When amorphous Si63La37 oxynitride with 15% N is calculated with a learned potential, the density is 4.101 g/cm³, the number density is 69.446 atoms/nm³ and the mean coordination of the cations is 5.180.
We ran r2SCAN+rVV10 on a-SiO2-Al2O3 (molar ratio 70.1:29.9) (remark: a learned potential made the glass) and found that its density is 2.588 g/cm³, its Young's modulus is 83.666 GPa, its mean coordination of the cations is 4.152, its mean bond length is 1.703 Å and its formation energy is -3.025 eV/atom.
We ran r2SCAN+rVV10 on amorphous Ta71Ti15Sc14 oxide (remark: a learned potential made the glass) and found that its density is 6.895 g/cm³, its Young's modulus is 97.403 GPa, its mean coordination of the cations is 5.732, its mean bond length is 1.985 Å and its formation energy is -3.149 eV/atom.
We ran r²SCAN on amorphous Co63Ni23Hf14 (remark: a learned potential made the glass; some cells are partly ordered) and found that its density is 10.3 g/cm³.